GGA-PBEsol gives LaThP<sub>2</sub> (P4/mmm, no. 123) a mass per unit volume of 7.09 g/cm3 and a density of states at the Fermi energy of 0.37 per eV per atom.

GGA-PBE predicts that Ru<sub>2</sub>TiGe (Fm-3m, no. 225) has a total magnetic moment per atom of 0.00 Bohr magnetons per atom.

HSE06+D3 gives Sr<sub>4</sub>Pb<sub>4</sub>TeBr<sub>14</sub> (Imm2, no. 44) a theoretical minimum direct band gap of 2.98 eV, a mass per unit volume of 5.87 g/cm3 and a formation energy with respect to competing phases of 22 meV/atom.

r²SCAN gives K<sub>2</sub>TeSe<sub>2</sub> (Cmc2<sub>1</sub>, no. 36) a mass per unit volume of 3.72 g/cm3, a formation energy with respect to competing phases of -35 meV/atom and an energy of cohesion of 2.78 eV/atom.

r²SCAN predicts that NaSbSe<sub>2</sub> (C2/c, no. 15) has a heat of formation of -0.76 eV/atom.

r²SCAN gives Mg6CoGe2H7 (P-3m1) a total magnetic moment per atom of 0.00 Bohr magnetons per atom.

r²SCAN, for the best-conducting or the mean polarisation gives CsAu<sub>3</sub> (P6/mmm, no. 191) a ħω_p of the lowest plasmon (most conductive polarisation or polarisation average) of 1.20 eV.

r²SCAN predicts that MgPt<sub>2</sub>Ga (P4/mmm, no. 123) has a mass per unit volume of 13.46 g/cm3, a formation energy with respect to competing phases of 5 meV/atom, an energy of cohesion of 4.79 eV/atom and a density of states at the Fermi energy of 0.20 per eV per atom.

PBEsol with the coupling to phonons gives Zr<sub>4</sub>RhCu (I422, no. 97) a γ of 34.54 mJ/(mol K²).

r²SCAN gives Re<sub>3</sub>BeAlSi<sub>4</sub> (I4mm, no. 107) (wavelength: 633, thickness: 10) an optical reflectance for 633 nm light of 40 %, a LSPR quality factor −ε′/ε″ (λ = 633 nm) of 0.00, a CIE L* of 70, an a* (+ red, − green) of 0.00, a b* value of -3 and a C* of 3.

r²SCAN+rVV10 predicts that LiSrBi<sub>2</sub>Br (Pmmn, no. 59) has a fraction of incident solar radiation absorbed by a flat surface of 34 %, a LSPR quality factor −ε′/ε″ (λ = 633 nm) of 5.88, an optical reflectance for 633 nm light of 70 %, a visible light transmittance of a film 10 nm thick of 82 % and a 633 nm reflectivity contrast between light polarizations of 75 points.

r²SCAN, from the optical spectrum gives YNi2P2 (I4/mmm) a free-carrier plasma frequency ω<sub>p</sub> of 4.25 eV.

r²SCAN gives Sn<sub>3</sub>TaS<sub>2</sub> (R3m, no. 160) (wavelength: 633, thickness: 10) a smallest principal plasma frequency ħω_p of 2.89 eV, an optical reflectance for 633 nm light of 77 %, a LSPR quality factor −ε′/ε″ (λ = 633 nm) of 0.69, a CIE L* of 88, an a* (+ red, − green) of 2 and a b* value of 6.

r²SCAN gives bismuth telluride (P-3m1, no. 164) a clamped-ion dielectric permittivity ε(∞) of 19.90. As measured, Bi2Te3 (R-3m) has an electronic permittivity of 50 (along c).

r²SCAN+rVV10 with independent particles and HSE06's gap, where absorption reaches 1 per μm gives GeS (Cmc21) an optical absorption edge taken at α = 1 μm⁻¹ of 1.13 eV.

r²SCAN gives KLiPdAs2 (Cmcm) a clamped-ion dielectric permittivity ε(∞) of 13.87.